Simulation summary

With HSE06-D3(BJ)//r²SCAN+rVV10, we obtain for the reaction Ga* + PMe3(g) → Ga(PMe3)* at a top Ga atom (originally bonded to 5 F) on amorphous GaF₃ (1.39 nm² supercell) (remark: not checked against measurements; a state may be metastable; one site of one small amorphous model) a ΔE_rxn for the ligand-uptake step of -1.88 eV.
Calculations on the reaction Sc(OCH3)* + F* + CH3OH(g) → Sc(OCH3)2* + HF(g) at a top Sc atom (originally bonded to 6 F) on ScF₃(100) (6-fold coordinated site) (1.62 nm² supercell) with ωB97M-V//r²SCAN+rVV10 (remark: not checked against measurements) yield a ΔE_rxn for the ligand-uptake step of 0.51 eV.
With rev-vdW-DF2//r²SCAN+rVV10, we obtain for the reaction Hf* + F* + iPrOH(g) → Hf(OiPr)* + HF(g) at a top Hf atom (originally bonded to 6 F; already out on the surface, 6.3 Å from its lattice site) on fluorinated m-HfO₂(-111), F areal density 18.3 × 10¹⁴ cm⁻² (for a reconstructed variant of the surface, lateral cell area 1.31 nm²) (remark: not checked against measurements; a state may be metastable; the surface has many rebuilt forms, and lower ones may exist; the surface is metastable, as it has a lower form) a ΔE_rxn for the ligand-uptake step of 0.37 eV.
With ωB97M-V//r²SCAN+rVV10, we obtain for the reaction Al(NH2)2* + F* + NH3(g) → Al(NH2)3* + HF(g) at the added Al atom (originally bonded to 5 F) on α-AlF₃ (01-12) surface with one additional AlF₃ unit on it (1.92 nm² supercell) (remark: not checked against measurements) a ΔE_rxn for the ligand-uptake step of 0.59 eV.